Computed values

Compound; Space group; Case; Method; Remark; Result
an N vacancy with added H near the interface of Al2O3 on GaN(0001); -; 4.1 Å into the GaN from interface 1, the Ga face, (0001), of GaN against Al2O3; HSE; "one site in one model; the passivant doesn't stay bonded at the defect; its depth differs with its charge"; "total spin magnetic moment (q = +4) 0.00 μ_B; nearest-neighbour distance of the H atom (H–N), q = +4 1.014 Å; atomic charge of H in the intrinsic atomic orbital basis, charge state +4 0.28 e"
exchange reaction C2H5NO2 + [TaO(C2H4NO2)(OH)3]⁻ ⇌ H2O + [TaO(C2H4NO2)2(OH)2]⁻ in aq. solution; -; ligand, in any protonation state: glycinate; PBE0-D3(BJ)/SMD//B3LYP-D4 with 12 explicit outer waters; not checked against measurements, and ωB97M-V/SMD's mean absolute error on binding constants is 2.5 log units; log_10 K (25 °C) -0.9
thermal ALD of Ni2Al3 on Al-terminated Ni2Al3(10-11) from NiCp2, then Al(CH3)3; -; doses: 10 Pa for 2 s then 100 Pa for 10 s, with 5 s purges; a mean-field microkinetic model on optB88-vdW//rev-vdW-DF2 (worse than guessing on published processes); "this model missed its lab check; the model has no sink for the precursor's carbon, so any that stays limits growth; no growth of Ni2Al3, with solid C favoured; that may be false, as this functional puts deposition too far uphill"; "net areal density of Al atoms added per cycle at 100 °C 0.00 atoms/nm²; net areal density of Ni atoms added per cycle at 100 °C 0.00 atoms/nm²; net areal density of Al atoms added per cycle at 200 °C 0.0055 atoms/nm²; net areal density of Ni atoms added per cycle at 200 °C 0.00 atoms/nm²; net areal density of Al atoms added per cycle at 300 °C 0.0062 atoms/nm²; net areal density of Ni atoms added per cycle at 300 °C 0.00 atoms/nm²"
amorphous organosilicate dielectric (SiCOH) with a CH2 bridge fraction of 0.25 (model composition Si32C16O48H32); -; reaction Si-C + HBr → Si-Br + H-C of one molecule with one Si-C bond, attack at the Si of one SiO2C2 unit, 1.85 Å bond taken as typical, leaving C attached to 2 H and 2 Si at 110°, 110° and 111° to this bond; PBE0-D3(BJ) on r²SCAN+rVV10 geometries; "not checked against measurements; the glass is a bond-switching model"; relative energy ΔE of the reactant complex (free gas + empty glass = 0) -0.57 eV
bare Si0.5Ge0.5(100), with buckled dimers (p(2×2)); -; Cl atom (bonded to Ge of the surface) of reacted ClF3 (split into Cl (on Ge) and 3 × F (on Si)), coverage 0.82 per nm²; HSE06 ΔSCF on r²SCAN+rVV10 geometries; "one random arrangement of the alloy; other products may be lower"; binding energy E_b of the chlorine 2p3/2 level with respect to the vacuum level of the surface without adsorbates (calibrated to one measured line) 203.19 eV
amorphous InGaO_x (In/Ga = 1/2); -; Ga atom (bonded to 4 O at 1.83 to 1.89 Å), defect-free, melt-quenched sample 4; r²SCAN with semicore states; "such values missed their lab check; a learned potential made the glass"; C_Q(⁷¹Ga) -20.5 MHz
the aqueous oxidation of the Ge-Si bond of GeH(SiH3)2-SiH3 (a cluster model of SiGe) by H2SO5; -; 3 further explicit waters, etchant at 1 mol/L, its parts already together, one-step oxidation; PBE0-D3(BJ)/SMD//B3LYP-D4; "this method missed its lab check; the change with temperature is unreliable; ωB97M-V's barriers for Ge and SiGe are far above those from measured etch rates"; "log₁₀(k_TST/s⁻¹) per bond (80 °C, [preassociated etchant] = 1 M) -4.3; log₁₀(k_TST/s⁻¹) per bond (130 °C, [preassociated etchant] = 1 M) -3.2"
additional potassium atom in the amorphous Ti38B25N37 matrix; -; largest interstitial voids as initial sites, relaxed, arithmetic mean over sites; r²SCAN; "this method missed its lab check; a learned potential made the glass; other atoms move most in some hops; single hops understate the barrier to diffusion"; "smallest single-jump activation barrier 2.59 eV; solution energy at the transition state of the lowest-barrier hop (bulk K reference) 5.18 eV"
amorphous In-Ga-Zn oxide (In:Ga:Zn = 1:2:1); -; "In atom (with a share of the trapped electrons; neighbours O at 2.06, 2.15, 2.33 and 2.64 Å; nearest metal Zn at 2.53 Å; 3.44 Å from the defect) at interstitial H (charge -1; as a hydroxyl; nearest metals Zn at 2.3 Å, Zn at 2.4 Å, Ga at 2.6 Å, Zn at 2.8 Å and Ga at 3.1 Å)"; HSE06 on r²SCAN geometries; "such values missed their lab check, which had only other elements; a learned potential made the glass; metals trap two of the electrons, and in HSE06 such forms are almost never as stable as charge +1; the sign means little, as η is near 1"; "C_Q (e²qQ/h) of ¹¹⁵In -411 MHz; electric-field-gradient (EFG) asymmetry η 0.92"
AlN(10-10) fully covered with Al-NH2 and N-H groups (one NH2 per top Al, one H per top N); -; "Cl atom (in Cl3Ti; bonded to Ti) of the adsorbed product of the step N-H* + TiCl4 → N-TiCl3* + HCl, θ = 1.08 nm⁻²"; r²SCAN+rVV10; the product may have lower forms; "chlorine–titanium bond length 2.26 Å; vertical offset Δz from the highest non-H atom of the pre-adsorption surface 3.1 Å"
gas-phase dissociative ionization e⁻ + BMe3(PMe3) → BMe3⁺ + PMe3 + 2 e⁻; -; -; ωB97M-V//ωB97X-D3(BJ); not checked against measurements; 0 K thermochemical threshold energy 10.45 eV
α-aluminum(III) oxide; -; complex formed by a Hf dopant on an Al site and interstitial H, total spin moment of 1 μB in the -1 charge state and 0 μB in the -2 charge state, with a metastable structure in the -1 charge state; r²SCAN; "one vibration describes it poorly; such barriers missed their lab check, and real ones can be far lower"; "E_b,n (classical, CC diagram, q = -1 before capture) 0.11 eV; E_b (Marcus), electron capture, q = -1 0.06 eV"
zinc-blende GaP; F-43m; Cd on Ga's site next to Cd on Ga's site, in its lowest form at each charge; r²SCAN; "the pair may not be bound; not checked against measurements"; "(-/2-) double acceptor level above the valence band 0.48 eV; rate of change with pressure of E_T − E_V for the (-1/-2) level 5 meV/GPa; d[E_C − ε(-1/-2)]/dP -24 meV/GPa"
Si-Si bond cleavage in Si(NH2)3-SiH3 by HF2⁻ in aqueous solution (Si-rich SiN_x cluster model); -; 1 M etchant, 3 more waters treated explicitly, associative channel; B3LYP-D4/C-PCM; "this method missed its lab check; probably overstates the barrier, as another protonated group would leave first; a lower path may exist"; Gibbs free energy increase at 25 °C between the two points that define the ωB97M-V barrier 70.2 kJ mol⁻¹
[GeF2(OH)]⁻ in aqueous solution; -; trigonal pyramidal, S = 0; ωB97M-V/SMD//B3LYP-D4 with 12 explicit outer waters; -; combined IAO charge of all outer-sphere H2O molecules -0.21 e
Hf/C co-substituted B1-Al0.75Sc0.25N (Hf on 4.17% of cation sites, C on 4.17% of anion sites); -; 0 GPa, Al34Sc12Hf2C2N46 quasirandom supercell, single configuration; DFT-LDA; the same calculation in HSE06 missed its lab check; theoretical band-gap energy (counting any defect levels) 1.11 eV
molybdenum at the coincidence-lattice interface between the (001) faces of W and TiN; -; substituting on the most open W site, one solute atom per 0.80 nm², matched at 8:9 surface cells, rotated by 45°, TiN strained by -0.2% and -0.2%; r²SCAN; "not checked against measurements; an idealized interface, with no sites tried inside the TiN"; ΔE_seg (bulk W substitutional reference, negative = exothermic segregation) -0.08 eV
h-BN-like ZnS with 16.7% Ca substitution on the cation sublattice, layers constrained to be planar; -; 0 GPa, Zn40Ca8S48 quasirandom supercell, single configuration; r²SCAN+rVV10; -; "volume/cation 41.21 Å3; axial ratio c/a 1.413"
titanium at the coherent interface between Rh(111) and Ru(0001); -; replacing rhodium 1.1 Å away from the interface, one solute atom every 0.75 nm², ruthenium strained -0.6% and -0.6% to fit a 1:1 ratio of surface cells at 0° rotation; r²SCAN; "not checked against measurements; an idealized interface, with no sites tried inside the Ru"; ΔE_seg (bulk Rh substitutional reference, negative = exothermic segregation) 0.49 eV
interstitial O near the interface of Al2O3 on 4H-SiC(0001); -; 5.2 Å into the amorphous Al2O3 from interface 2, the C face, (000-1), of 4H-SiC against Al2O3, bonded to 2 Al at charge 0, bonded to 3 Al at charge -2; HISS; "one site in one model; the defect moves or rebonds away from this site; its depth differs with its charge; the same calculation in HSE06 missed its lab check"; defect level (0/-2) above E_V of 4H-SiC 0.52 eV
vapor-phase conversion of TiHBr3 and BH3 into TiH2Br2 and BH2Br by exchange of ligands; -; -; r²SCAN-D4//ωB97X-D3(BJ); not checked against measurements; enthalpy of reaction at 298 K 116.6 kJ mol⁻¹
single adsorbed platinum atom on (111)-oriented aluminum strained 1.5% in biaxial tension; -; -; transition-state theory on r²SCAN+rVV10; "not checked against measurements; the adatom is metastable, as it's lower once it enters or rearranges the surface; the prefactor is assumed, and may be tenfold off"; "atomic exchange rate per path, adatom with surface atom, at 25 °C 5.5e+08 s⁻¹; atomic exchange rate per path, adatom with surface atom, at 100 °C 4.5e+09 s⁻¹; atomic exchange rate per path, adatom with surface atom, at 250 °C 5.3e+10 s⁻¹; atomic exchange rate per path, adatom with surface atom, at 400 °C 2.2e+11 s⁻¹"
amorphous InGaZnO4 with an amorphous Al2O3 overlayer; -; "O atom (bonded to 3 Al at 1.73 to 1.90 Å; 4.3 Å from the defect's centre; 2.1 Å into the amorphous Al2O3 from the interface) at an O vacancy with 2 N in place of 2 O beside it (charge 0; 0.6 Å into the amorphous InGaZnO4 from the interface) in a stack"; HSE06 ΔSCF; "atoms' shifts narrowly missed their lab check; one small model of the interface; includes a wider rearrangement of the stack"; E_B − ⟨E_B⟩ for O 1s (average taken inside the amorphous Al2O3 without the defect) -0.67 eV
hafnium zirconate (HfZrO4); #7; complex formed by a La dopant on a Hf site and a Ta dopant on a Hf site, polar orthorhombic phase, Hf and Zr in alternate (001) planes, charge +1, spin 1/2, about C1 symmetry, nucleus: Ta with 7 O at 1.87 to 2.27 Å, part of the defect, 3.75 Å from the atom with the most spin; HSE; a lower, rearranged state exists; integrated spin magnetization in the atom's Voronoi volume 0.000 electrons
amorphous 4:1:1 indium-gallium-zinc oxide; -; "In atom (bonded to 5 O; to 4 O without the defect; 3.86 Å from the defect) at an O vacancy (charge 0; the missing O was bonded to 4 In; nearest metals In at 1.8 Å, In at 2.0 Å, In at 2.4 Å, In at 2.7 Å and In at 3.6 Å)"; HSE06 on r²SCAN geometries; "such values missed their lab check, which had only other elements; a learned potential made the glass; it may ionize in a larger cell"; C_Q (e²qQ/h) of ¹¹⁵In 176 MHz
amorphous In-Ga-Zn oxide (In:Ga:Zn = 3:1:2); -; "O atom (of a hydroxyl; neighbours In at 2.21 Å (which has 5 O), In at 2.26 Å (6 O), In at 2.37 Å (6 O); H at 0.966 Å; 0.97 Å from the defect) at interstitial H (charge +1; as a hydroxyl; nearest metals Ga at 2.7 Å, In at 2.8 Å, In at 2.8 Å, In at 2.8 Å and Zn at 2.9 Å), 1 eV broadening, energy scale calibrated to ZnO's measured peak"; r²SCAN with half a core hole; "such values missed their lab check; a learned potential made the glass; includes a lasting rearrangement of the glass"; "rising-edge energy at 0.25 Mb in the O K-edge absorption spectrum 533.44 eV; O K-edge XAS centroid (528–548 eV) 539.84 eV; photon energy of the 1st of 3 absorption maxima at the oxygen K edge 535.3 eV; O K-edge NEXAFS peak energy (2nd peak out of 3) 541.2 eV; E_peak (O K-edge absorption, peak 3 of 3) 543.8 eV"
IGZO (ZnInGaO4); #160; As dopant on an O site, ordered configuration, O site (1 Ga, 3 Zn neighbors), charge state q = 0, 1 unpaired e⁻; PBEsol (partly with r²SCAN force constants) + T-matrix; "not checked against measurements; leaves out scattering by the defect's spin or reorientation; the real, disordered material conducts heat much less well"; lowest-lying phonon scattering resonance frequency, phase-shift derived, sharp or broad 1.7 THz
zinc-blende gallium monoarsenide; #216; complex formed by a Si dopant on an As site and an As-site vacancy, charge +2, Cs symmetry, local vibrational mode: the 2nd highest of 3; PBEsol at r²SCAN's lattice; -; ω_harm (64-site cell, 1 k-point) 393 cm⁻¹
rhodium monosilicide (RhSi); #62; Hf in solid solution, chemical-potential range limited by precipitation of the pure elements or by vacancies forming spontaneously, without other compounds as competing phases; optB86b-vdW on r²SCAN geometries; "the same calculation in r2SCAN missed its lab check; may not be converged with the cell's size; this route is in doubt"; "equilibrium activation energy for diffusion by the Rh vacancy mechanism, relative to its most stable site (Rh-rich limit) 6.92 eV; equilibrium activation energy Q for diffusion via Rh vacancies in the Si-rich limit, measured from its lowest-energy site 3.55 eV"
splitting of adsorbed H2 into 2 adsorbed hydrogen atoms on the ruthenium (0001) surface carrying 2.9 PF3 species per square nanometer; -; cell cross-section 1.02 nm^2; RPBE//rev-vdW-DF2; not checked against measurements; reaction energy with each species adsorbed separately -0.61 eV
amorphous phase of Ga2O3; -; one Ar atom, lowest-energy solute site in one amorphous cell, centred 1.28 Å from the nearest atom of the solute-free host, minimum solute–host separation r(Ar–O) = 2.69 Å; r²SCAN on r²SCAN+rVV10 geometries; "not checked against measurements; a learned potential made the glass; bonds of the glass change"; insertion energy (from the gas phase, negative when bound) 1.16 eV
amorphous InZnO_x (In/Zn = 1/2); -; "In atom (bonded to 6 O; 2.56 Å from the defect) at interstitial H (charge -1; as a hydroxyl; nearest metals Zn at 2.3 Å, Zn at 2.5 Å, In at 2.6 Å, In at 2.6 Å and In at 2.8 Å)"; LAK on r²SCAN geometries; "such values missed their lab check, which had only other elements; a learned potential made the glass; it may ionize in a larger cell; metals trap two of the electrons, and in HSE06 such forms are almost never as stable as charge +1; includes a lasting rearrangement of the glass"; C_Q (e²qQ/h) of ¹¹⁵In 65 MHz